| compound | system | method | remark | result |
|---|---|---|---|---|
| bare tungsten(110) | reaction Ru(EtCp)2 → Ru(EtCp)* + EtCp* (Ru(EtCp)2 = bis(ethylcyclopentadienyl)ruthenium) at a full inhibitor layer of butanethiol (bound by BuSH → C4H9S* + ½ H2; 6.1 per nm²), 1.48 nm² cell, gas at 10 Pa | transition-state theory on rev-vdW-DF2//r2SCAN+rVV10 | not checked against measurements; from a constrained structure, not a true saddle; the inhibitors move aside, over an unknown barrier; with estimated vibrations | log k (base 10, k in s⁻¹) for the surface reaction from the adsorbed state at 250 °C -88.5 |
| bare ruthenium(0001) | reaction [C2H3O2]* + Ru(acac)2(CO)2 → [C2H3O2]Ru(acac)2(CO)* + CO (Ru(acac)2(CO)2 = bis(acetylacetonato)dicarbonylruthenium) at a full inhibitor layer of acetic acid (bound by AcOH → C2H3O2* + ½ H2; 7.6 per nm²), 1.57 nm² cell, gas at 10 Pa | transition-state theory on rev-vdW-DF2//r2SCAN+rVV10 | not checked against measurements; a higher saddle may lie on the way; from a constrained structure, not a true saddle; with estimated vibrations | Arrhenius activation energy for reaction from the adsorbed state (250 °C) 2.71 eV; log k (base 10, k in s⁻¹) for the surface reaction from the adsorbed state at 250 °C -14.7; log10 of the reverse rate constant in s⁻¹ at 250 °C 1.4; log10 of the reactive sticking coefficient at 250 °C -30.3 |
| methylated amorphous SiO2 (a model of SiOCH), with 2.8 Si-CH3 and 1.4 OH per nm², carrying the product of O-H* + CoCp(CO)2 → O-Co(CO)2* + CpH | reaction Co(CO)2* + H2 → CoH(CO)2* + H* (with that H on an atom that held the fragment), 1.45 nm² cell | r2SCAN+rVV10 | one patch of a glass that a learned potential made; the slab may have a lower form | dTS(H–O) of the bond formed in the reaction 1.26 Å; dTS(Co–H) of the bond formed in the reaction 1.60 Å; H-H distance at the transition state, for a bond that the reaction breaks 1.03 Å; lower bound on ν_imag of the transition state 1016 cm-1 |
| amorphous MoO3 slab with a surface OH density of 4.1 per nm², modeling the native oxide on molybdenum | bis(ethylcyclopentadienyl)ruthenium adsorbed on a full inhibitor layer of butylphosphonic acid (bound by BuPO3H2 + OH* → PC4H10O3* + H2O; 3.4 per nm²), less one molecule per cell,, 1.46 nm² cell | optB88-vdW//r2SCAN+rVV10 | not checked against measurements; may be too low, as electrons probably enter the slab's coarsely sampled conduction band; one patch of a glass that a learned potential made; the reference layer relaxed to a lower form | molecular adsorption energy (negative if bound) -1.38 eV |
| amorphous HfO2 with no terminating surface groups | (1-ethyl-1,4-cyclohexadiene)(ethylbenzene)ruthenium adsorbed, 1.19 nm² cell | rev-vdW-DF2//r2SCAN+rVV10 | this method missed its lab check on desorption; one patch of a glass that a learned potential made | molecular adsorption energy (negative if bound) -1.41 eV |
| bare copper(111) | reaction [C8H17O3P]H* + HfCp(NMe2)3 → [C8H17O3P]Hf(C5H5)(NMe2)2* + HNMe2 (HfCp(NMe2)3 = (cyclopentadienyl)tris(dimethylamido)hafnium) at a full inhibitor layer of octylphosphonic acid (bound by OctPO3H2 → PC8H18O3* + ½ H2; 5.4 per nm²), 1.48 nm² cell | r2SCAN+rVV10 | not checked against measurements; from a constrained structure, not a true saddle | ETS − E(separated reactants) 10.23 eV; activation barrier relative to the adsorbed state 10.79 eV |
| model Ru native oxide: disordered RuO2 overlayer on Ru(0001), 3.8 OH per nm² | reaction Ru(EtCp)2 → C14H17Ru* + H* (by C-H scission; Ru(EtCp)2 = bis(ethylcyclopentadienyl)ruthenium) at a full inhibitor layer of acetylacetone (enol) (bound by Hacac + OH* → C5H7O2* + H2O; 2.5 per nm²), less one molecule per cell,, 1.57 nm² cell, gas at 10 Pa | transition-state theory on optB88-vdW//r2SCAN+rVV10 | not checked against measurements; its electronic state is in doubt; one patch of a glass that a learned potential made; with estimated vibrations | Arrhenius activation energy for reaction from the adsorbed state (250 °C) 2.12 eV; log k (base 10, k in s⁻¹) for the surface reaction from the adsorbed state at 250 °C -6.9; log10 of the reverse rate constant in s⁻¹ at 250 °C 3.2; log10 of the forward rate per site in s⁻¹ at 250 °C, ignoring the reverse reaction -7.4 |
| a-Si3N4 surface bearing 4.3 NH2 groups and 4.3 NH groups per nm² | reaction N-H* + Hf(NMe2)4 → N-Hf(NMe2)3* + HNMe2 (Hf(NMe2)4 = tetrakis(dimethylamido)hafnium) at a full inhibitor layer of (3-aminopropyl)triethoxysilane (bound by APTES → SiC9H22NO3* + H*; 1.7 per nm²), less one molecule per cell,, 1.16 nm² cell | optB88-vdW//r2SCAN+rVV10 | not checked against measurements; its edge-sharing tetrahedra may be unusually reactive; one patch of a glass that a learned potential made; the slab has a lower form | ETS − E(separated reactants) -0.88 eV; activation barrier relative to the adsorbed state 0.33 eV; ΔETS, inhibited minus uninhibited surface, each at its best site 0.05 eV; ΔE, separated reactants → adsorbed products -1.06 eV; reaction energy to the fully separated products, referenced to the separated reactants -1.20 eV |
| bare Co(0001) | reaction [C5H14NSi]* + CoCp(CO)2 → C5H5* + [C5H14NSi]Co(CO)2* (CoCp(CO)2 = dicarbonyl(cyclopentadienyl)cobalt) at a full inhibitor layer of (dimethylamino)trimethylsilane (bound by SiMe3(NMe2) → SiC5H14N* + ½ H2; 2.0 per nm²), 1.47 nm² cell | r2SCAN+rVV10 | not checked against measurements; from a constrained structure, not a true saddle | ETS − E(separated reactants) 0.98 eV; activation barrier relative to the adsorbed state 2.74 eV |
| bare TiN(100) surface | reaction Ru(cymene)(chd) → Ru(chd)* + cymene* (Ru(cymene)(chd) = (1,3-cyclohexadiene)(p-cymene)ruthenium) at a full inhibitor layer of aniline (bound by aniline → C6H6N* + ½ H2; 4.5 per nm²), less one molecule per cell,, 1.78 nm² cell | r2SCAN+rVV10 | not checked against measurements; from a constrained structure, not a true saddle; the inhibitors move aside, over an unknown barrier | ETS − E(separated reactants) 4.46 eV; ΔETS, inhibited minus uninhibited surface, each at its best site 4.64 eV |
| Si0.5Ge0.5(100)-(2×1), with one H on each dimer atom | reaction Ge-H* + SiH3Cl → Ge-SiH3* + HCl, 1.22 nm² cell | rev-vdW-DF2//r2SCAN+rVV10 | not checked against measurements; one random arrangement of the alloy | ΔE, separated reactants → adsorbed products 0.29 eV; reaction energy to the fully separated products, referenced to the separated reactants 0.43 eV; byproduct desorption energy, E_des 0.14 eV |
| a-TiO2 (4.1 OH nm⁻²) bearing O-Ru(cymene)(chd·H)* from O-H* + Ru(cymene)(chd) → O-Ru(cymene)(chd·H)* | reaction Ru(cymene)(chd·H)* + H2 → RuH(cymene)(chd·H)* + H* (with that H on an atom that held the fragment, and then RuC16H24 leaves to the gas), 1.46 nm² cell | optB88-vdW//r2SCAN+rVV10 | not checked against measurements; a lower path may exist; one patch of a glass that a learned potential made | activation barrier relative to the adsorbed state 1.16 eV; ETS − E(separated reactants) 1.05 eV |